DFT results

At the revPBE0 level, monoclinic Ca2Hg3MgO6 in No. 12 shows an aggregate shear-wave velocity VS of 1.871 km/s and a Debye temperature from elastic constants of 246.7 K. According to DFT-HSE06, a sulfur substitutional on oxygen (SO) (2-fold site) in cubic Ge2In2O7 in No. 227 (1 in every 28 substituted) has a calculated width of the largest electronic gap close to EF of 2.197 eV and a calculated energy separation between the highest filled and lowest empty states of 2.197 eV. In experiments on undoped Ge2In2O7 (C2/m), the band gap is 4.43 eV.